Computed values

LDA on r²SCAN+rVV10 geometries run on a free-standing (110) film of 12 cation layers cut from tetragonal (P42/nmc) HfO2, indexed on a 3.6 × 3.6 × 5.2 Å cell, bare (remark: not checked against measurements; it may have no barrier to the lower form; only metastable) finished: E_surf (mean of both faces) = 2.1 J m⁻², relative energy ΔE referenced to monoclinic P21/c bulk = 394.9 meV per cation, absolute value of the vacuum-level discontinuity across the film = 0.01 eV
r²SCAN on r²SCAN+rVV10 geometries run on Pca2_1 ZrO2 (111) slab in vacuum (8 cation layers), P ∥ c, F⁻(ads) on the P+ face and substitutional F_O on the P− face, 1 of each per 46 Å² cell (remark: not checked against measurements) finished: E_surf (mean of both faces, relative to the crystal and free HF and H2O at 0 K) = 0.8 J m⁻², formation energy relative to bulk monoclinic P21/c and gas-phase HF and H2O at 0 K = 189.1 meV per cation, ΔE_bulk of the parent phase relative to the m-phase (P21/c) = 50.0 meV per cation, ΔE per added surface charge pair vs. the bare slab (HF consumed, H2O released, ΔE < 0 is favorable) = -3.726 eV, ΔE_vac (P+ surface minus P− surface) = 0.29 eV
LDA on r²SCAN+rVV10 geometries run on free-standing Hf0.5Zr0.5O2 slab (parent phase: non-polar orthorhombic Pbcn, orientation: (110), cation layers: 4), hkl relative to a 5.0 Å × 5.7 Å × 5.2 Å cell, alternating Hf and Zr cation planes, unpassivated (remark: not checked against measurements) finished: E_surf (mean of both faces) = 1.6 J m⁻², relative energy ΔE referenced to monoclinic P21/c bulk = 674.0 meV per cation, ΔE_bulk of the parent phase relative to the m-phase (P21/c) = 194.3 meV per cation, absolute value of the vacuum-level discontinuity across the film = 0.00 eV